Computed values

When Tc replacing Al in w-AlN (charge +1, spin 1/2, about Cs symmetry, nucleus: Al with 4 N at 1.86 to 1.92 Å, 3.14 Å from the atom with the most spin, mean of 2 alike) is calculated with DD-PBE0 on HSE06 geometries, the ²⁷Al nuclear quadrupole coupling constant (NQCC) is 5.34 MHz and the atomic spin population (Voronoi partitioning) is 0.004 electrons. When the Y–vacancy complex (Y_Al–v_O) in alpha-Al2O3 in R-3c (charge -1, spin 1/2, about C1 symmetry, nucleus: Al with 5 O at 1.87 to 2.05 Å, 3.03 Å from the atom with the most spin) is calculated with HSE06, the ²⁷Al nuclear quadrupole coupling constant (NQCC) is -5.24 MHz, the η_EFG is 0.10, the atomic spin population (Voronoi partitioning) is -0.016 electrons, the Ns↑ − Ns↓ in the atom's PAW sphere is -0.009 electrons, the PAW-sphere p spin population of the atom is -0.008 electrons and the atomic d spin population ρd (PAW sphere) is 0.001 electrons.